Task: estimate the r2SCAN+rVV10 result for F-43m CuBr(110) on Pnma LaRhO3(001).
Answer: W$_{sep}$ 1.51 J/m², shortest nearest-neighbour distance across the interface 1.86 Å and interface dipole 0.861 eV